Calculated properties

According to MACE-MPA-0 (machine-learned potential), intermetallic TaRu4Au (space group F-43m, No. 216) (keeping the TaFe4Au lattice) has a G_H of 143.1 GPa, a polycrystalline Young's modulus (Hill) of 398.9 GPa, an elastic stiffness coefficient c11 of 806.3 GPa, an elastic stiffness coefficient c12 of 539.4 GPa, an elastic stiffness coefficient c44 of 149.9 GPa and a VRH Poisson's ratio of 0.394. At the r²SCAN level, CuNbO3 (space group P21/c) (+1.6% biaxial strain in the (100) plane) shows an E_onset (α = 10 μm⁻¹) of 1.498 eV, a RI at 589 nm of 2.991, a RI at 193 nm of 2.015 and an optical extinction coefficient at a wavelength of 193 nm of 1.458. According to r²SCAN, Ge6Si5C5 (space group Cm) (at 6 GPa) has a cell volume per atom of 14 Å³/atom. At the r²SCAN level, intermetallic VNb5Sn2 (space group P-4m2, No. 115) shows a crystallographic density D_x of 8.630 g cm⁻³, an average distance from each atom to its closest neighbor of 2.681 Å, a unit-cell edge length a of 5.245 Å, a cell parameter along the c axis of 5.267 Å and a mean distance between the Nb site and its first-shell neighbors of 3.040 Å. According to LDA, CdSnAs2 (space group Pmn21) has an electronic density of states near the Fermi level (within about 0.4 eV) of 0.118 states/eV per atom. At the HSE06 level, intermetallic NbRuMo6 (space group P4/mmm, No. 123) shows an electronic density of states near the Fermi level (within about 0.2 eV) of 0.606 states/eV per atom. According to r²SCAN+D3(BJ), SiSSe (space group P21/c, No. 14) (under uniaxial strain of +2% in the [001] direction) has an E_onset (α = 10 μm⁻¹) of 3.790 eV, a spectral reflectance at 589 nm of 17.85 %, a RI at 589 nm of 2.463, an optical extinction coefficient at a wavelength of 589 nm of 0.000, a RI at 193 nm of 2.469 and an optical extinction coefficient at a wavelength of 193 nm of 1.551. At the LDA level, intermetallic TaRu (space group P4/mmm, No. 123) ((100) biaxial strain, ε_∥ = +1%, ε_⊥ = 0) shows a calculated energy gap of 0.0 eV. At the r²SCAN level, the magnesium bismuth oxide MgBi2O6 (space group C2/m, No. 12) shows an average distance from the Bi site to its 5 nearest neighbors of 2.087 Å. According to GGA-PBEsol, the indium tungsten oxide In2WO6 (space group I-42m, No. 121) has a conduction-band effective mass of 0.43 mₑ. At the r²SCAN+rVV10 level, GeH3BCl5NSi (space group P21/m, No. 11) (at 1 GPa) shows an orientationally averaged effective hole mass (harmonic average) of 2.250 mₑ. At the r²SCAN level, the yttrium scandium indium nitride Y2ScInN4 (space group I-4m2, No. 119) shows an enthalpy of formation of -1.5 eV per atom. According to HSE06, Ca2NiO4 (space group I4/mmm) (spins alternating (001) planes) has a calculated energy gap of 0.0 eV. According to HSE06@PBE, Y3AlO6 (space group R3) (at 6 GPa) has a calculated energy gap of 6.5 eV. At the MS2 level, intermetallic CrPt2Al (space group P4/mmm, No. 123) (remark: doubtful: it includes the strain energy of another functional's geometry) shows an enthalpy of formation of -0.7 eV per atom. According to G0W0+BSE, Ba2BiTaO6 (space group R-3) has a spectral reflectance at 589 nm of 17.84 % and a RI at 589 nm of 2.463. According to GGA-PBEsol, Al3B2As5 (space group Imm2, No. 44) has an enthalpy of formation of -0.1 eV per atom. According to HISS, intermetallic BaCdZn2 (space group R3m, No. 160) has an electronic density of states near the Fermi level (within about 0.2 eV) of 0.551 states/eV per atom and an average Fermi velocity of 5.063 10⁵ m/s. According to LDA, Ag (space group Im-3m) has an electronic density of states near the Fermi level (within about 0.2 eV) of 0.269 states/eV per atom and an average Fermi velocity of 14.12 10⁵ m/s. At the PBE0 level, the cadmium calcium oxide Cd3CaO4 (space group Cmmm, No. 65) shows a calculated energy gap of 2.2 eV. At the r²SCAN+D3(BJ) level, W4Te3Se5 (space group Cm, No. 8) shows an average distance from the Te site to its 3 nearest neighbors of 2.714 Å. According to HSE06, the lanthanum indium sulfide LaInS2 (space group R-3m, No. 166) (ε_biax = +1.5% in the (0001) plane) has a calculated energy gap of 2.2 eV. According to r²SCAN, intermetallic Pt8Cu3AgGa4 (space group Immm, No. 71) (at 5 GPa) has an electronic density of states near the Fermi level (within about 0.4 eV) of 0.243 states/eV per atom. At the MACE-MPA-0+D3(BJ) (machine-learned potential) level, the aluminum tantalum niobium oxide Al2TaNbO8 (space group P2, No. 3) shows a bulk elastic modulus of 196 GPa.